compound & symmetry & system & theory & remark & result & measured \\
\hline
SrRuPb$_{2}$O$_{6}$ & R$\bar{3}$ & - & AM05+SOC & - & density of states within about 0.2 eV of the Fermi level 0.424 states/eV per atom; largest spin moment on one atom 0.942 μB; largest orbital moment on one atom, in size 0.049 μB & - \\
AuIn & P6$_{3}$/mmc & - & HSE06 & - & density of states within about 0.2 eV of the Fermi level 0.369 states/eV per atom; mean Fermi velocity 11.76 10⁵ m/s & - \\
PtAu3 & P4/mmm & - & PBEsol & - & density of states within about 0.2 eV of the Fermi level 0.415 states/eV per atom; mean Fermi velocity 7.661 10⁵ m/s; shear modulus (Hill average) 31.47 GPa; Young's modulus (Hill average) 89.67 GPa; elastic constant C11 240.2 GPa; elastic constant C12 167.9 GPa & - \\
Y$_{4}$AgAl$_{3}$ & I4/mmm & - & PBEsol & - & density of states within about 0.2 eV of the Fermi level 0.606 states/eV per atom; shear modulus (Hill average) 34.25 GPa; Young's modulus (Hill average) 88.33 GPa; elastic constant C11 128.6 GPa; elastic constant C12 18.52 GPa; elastic constant C13 61.85 GPa & - \\
Zr$_{2}$PtAl$_{3}$ & P3m1 & lattice fixed to that of Ti$_{2}$PtAl$_{3}$ & r2SCAN & - & density of states within about 0.2 eV of the Fermi level 0.711 states/eV per atom & - \\
TiVSi & P4/nmm & +2% [100] uniaxial strain & HSE06 & - & density of states within about 0.2 eV of the Fermi level 0.392 states/eV per atom; energy relative to the unstrained cell -1.747 meV/atom; uniaxial stress, positive in tension -1.225 GPa & - \\
Zr$_{2}$BTe & P6$_{3}$/mmc & - & HSE06 & - & density of states within about 0.2 eV of the Fermi level 0.403 states/eV per atom & - \\
Y4VP2Se & P2/m & - & AM05 & - & density of states within about 0.2 eV of the Fermi level 0.487 states/eV per atom; spin polarisation near the Fermi level 22.57 %; largest spin moment on one atom 2.885 μB & - \\
ZrTi$_{2}$Al$_{4}$ & I4/mmm & - & TM & - & density of states within about 0.2 eV of the Fermi level 0.733 states/eV per atom & - \\
ZrMoSe$_{3}$Te & P3m1 & - & LDA & - & density of states within about 0.2 eV of the Fermi level 0.352 states/eV per atom & - \\
B35 FeGe & - & biaxial ε$_{∥}$ = -3%, (10$\bar{1}$0) plane & r²SCAN-L & - & density of states within about 0.2 eV of the Fermi level 0.782 states/eV per atom; spin polarisation near the Fermi level -35.82 %; largest spin moment on one atom 1.598 μB & unstrained FeGe (hexagonal, P6/mmm): ordered moment = 1.67 μB (for Fe, 4.2 K) \\
YAgP & P$\bar{6}$m2 & - & HISS & - & density of states within about 0.2 eV of the Fermi level 0.401 states/eV per atom; mean Fermi velocity 5.325 10⁵ m/s; shear modulus (Hill average) 37.69 GPa; Young's modulus (Hill average) 100.5 GPa; elastic constant C11 171.3 GPa; elastic constant C12 133.1 GPa & - \\
WTaGeSi$_{3}$ & Cm & - & r2SCAN & - & density of states within about 0.2 eV of the Fermi level 0.221 states/eV per atom; Drude plasma energy (mean over directions) 4.334 eV; resistivity times mean free path, ρλ (mean over directions) 18.77 10⁻¹⁶ Ω m² & - \\
Ti$_{2}$PtS$_{4}$Se$_{2}$ & P3m1 & - & LDA & - & density of states within about 0.2 eV of the Fermi level 0.288 states/eV per atom & - \\
NbTaAl & Imma & on the lattice of NbWAl & r²SCAN+SOC & - & density of states within about 0.2 eV of the Fermi level 0.661 states/eV per atom & - \\
ZrV$_{3}$C$_{4}$ & Pmm2 & - & PBEsol & - & density of states within about 0.2 eV of the Fermi level 0.554 states/eV per atom; shear modulus (Hill average) 57.17 GPa; Young's modulus (Hill average) 156.7 GPa; Poisson's ratio (Hill average) 0.370; longitudinal speed of sound in a polycrystal 7.460 km/s; transverse speed of sound in a polycrystal 3.388 km/s & - \\
Ti$_{2}$SiSb$_{3}$ & P$\bar{4}$m2 & - & r²SCAN-L & - & density of states within about 0.2 eV of the Fermi level 0.379 states/eV per atom & - \\
infinite-layer SrCuO2 & P4/mmm & +2.25% uniaxial strain along [100] & mBEEF & - & density of states within about 0.2 eV of the Fermi level 0.182 states/eV per atom; mean Fermi velocity 6.702 10⁵ m/s; energy relative to the unstrained cell 3.410 meV/atom; uniaxial stress, positive in tension 4.181 GPa & - \\
TiFe$_{4}$Au & F$\bar{4}$3m & - & PBEsol & doubtful & density of states within about 0.2 eV of the Fermi level 1.069 states/eV per atom; spin polarisation near the Fermi level -35.34 %; shear modulus (Hill average) 102.5 GPa; Young's modulus (Hill average) 262.0 GPa; elastic constant C11 298.5 GPa; elastic constant C12 146.2 GPa & - \\
Rh7Ga & Fm-3m & - & AM05 & - & density of states within about 0.2 eV of the Fermi level 1.017 states/eV per atom & - \\
In$_{4}$LaY & F$\bar{4}$3m & - & mBEEF & - & density of states within about 0.2 eV of the Fermi level 0.524 states/eV per atom & - \\
Sc$_{2}$As & P4/nmm & - & r²SCAN+rVV10 & - & density of states within about 0.2 eV of the Fermi level 0.747 states/eV per atom & - \\
cubic perovskite SrFeO$_{3}$ & Pm$\bar{3}$m & +1.5% [001] uniaxial strain & PBEsol & - & density of states within about 0.2 eV of the Fermi level 0.222 states/eV per atom; spin polarisation near the Fermi level -29.62 %; largest spin moment on one atom 2.723 μB; energy relative to the unstrained cell 1.793 meV/atom; uniaxial stress, positive in tension 3.468 GPa & unstrained SrFeO3 (perovskite, Pm-3m): ordered moment = 2.7 μB (for Fe, 77 K, helical spin structure) \\
Ti$_{3}$Mn & Immm & at 6 GPa & r²SCAN+rVV10 & - & density of states within about 0.2 eV of the Fermi level 0.726 states/eV per atom; mean Fermi velocity 3.140 10⁵ m/s & - \\
Pd2AgZn & Fm-3m & - & r²SCAN+rVV10 & - & density of states within about 0.2 eV of the Fermi level 0.186 states/eV per atom; mean Fermi velocity 9.666 10⁵ m/s & - \\
KSrTi2O6 & P4/mmm & - & r2SCAN & - & density of states within about 0.2 eV of the Fermi level 0.448 states/eV per atom & - \\
HfRu$_{2}$P$_{2}$ & I4/mmm & - & TM & - & density of states within about 0.2 eV of the Fermi level 0.343 states/eV per atom & - \\
ZnLaPt$_{2}$Al$_{2}$ & P$\bar{3}$m1 & lattice fixed to that of MgLaPt$_{2}$Al$_{2}$ & PBEsol & - & density of states within about 0.2 eV of the Fermi level 0.535 states/eV per atom & - \\
InGaTe$_{2}$ & R$\bar{3}$m & - & LDA & - & density of states within about 0.2 eV of the Fermi level 0.407 states/eV per atom; mean Fermi velocity 9.692 10⁵ m/s & - \\
rutile-type IrO$_{2}$ & - & ε = +2% along [100], all other strain components zero & LDA & - & density of states within about 0.2 eV of the Fermi level 0.485 states/eV per atom; energy relative to the unstrained cell 4.149 meV/atom; uniaxial stress, positive in tension 6.838 GPa & - \\
GeTa$_{2}$C$_{2}$Sn & I$\bar{4}$m2 & - & LDA & - & density of states within about 0.2 eV of the Fermi level 0.785 states/eV per atom & - \\
NiAu$_{3}$ & P4/mmm & - & LDA & - & density of states within about 0.2 eV of the Fermi level 0.562 states/eV per atom; mean Fermi velocity 5.261 10⁵ m/s & - \\